Calculated properties

formula; case; method; remark; result
otherwise H-terminated Si(001)-(2×1); reaction SiH3CH3(g) → SiH2CH3* + H* (dissociative adsorption) at the two atoms of one dimer (bare Si and bare Si), 2.36 nm² surface cell; r2SCAN+rVV10; this method missed its lab check on barriers; "activation energy from the adsorbed state 0.22 eV; transition state energy with respect to the isolated reactants -0.25 eV; reverse activation energy 2.17 eV"
β-Si3N4(0001) with 6.0 NH2 and 6.0 NH per nm²; "reaction Hf-N-H* + BCl3 → Hf-N-BCl2* + HCl (next cycle's ligand exchange; following N-H* + HfCl4 → N-HfCl3* + HCl and then N-HfCl3* + NH3 → N-HfCl2(NH2)* + HCl and then N-HfCl2(NH2)* + NH3 → N-HfCl(NH2)2* + HCl and then N-HfCl(NH2)2* + NH3 → N-Hf(NH2)3* + HCl; the grafted Hf is bonded to one N and two NH2 of the surface), 1.50 nm² cell"; rev-vdW-DF2//r2SCAN+rVV10; r2SCAN+rVV10 missed its lab check on barriers; "energy barrier measured from an intermediate 0.81 eV; transition state energy with respect to the isolated reactants -1.62 eV; ΔE‡_rev (referenced to an intermediate) 1.23 eV; max(E_j − E_i) over all states i and later states j of the reaction path, including the desorbed state 1.25 eV"
non-crystalline SiO2 with 4.1 surface OH groups per square nanometer; reaction O-H* + BCl3 → O-BCl2* + HCl, 1.45 nm² supercell; r2SCAN+rVV10; "this method missed its lab check on barriers; one patch of a glass that a learned potential made; the slab has a lower form"; "activation barrier from the adsorbed state 0.30 eV; TS energy relative to separated reactants -0.54 eV"
otherwise H-covered Ge(001)-2×1; "reaction C2H2(g) → C2H2* (addition to dangling bonds; one C atom bonds to each site) at the two atoms of one dimer (bare Ge and bare Ge), 2.56 nm² cell"; rev-vdW-DF2//r2SCAN+rVV10; r2SCAN+rVV10 missed its lab check on barriers; "activation energy from the adsorbed state 0.21 eV; transition state energy with respect to the isolated reactants -0.21 eV; reverse activation energy 1.54 eV"